Simulation summary

Pb4SO7 (space group R3) | r2SCAN (remark: doubtful: the cell and its end members may not have kept one structure) | energy of mixing from PbO2 and PbS2 in the Pa-3 structure: 142.8 meV/atom